Simulation summary

Crystal & Symmetry & Method & Remark & Density of states within about 0.2 eV of the Fermi level [states/eV per atom] \\
\hline
Sc2Ti6N & P-3m1 & HSE06 hybrid DFT & doubtful: the average over energy may be far from the value at the Fermi level itself, and can even change the other way & 0.546 \\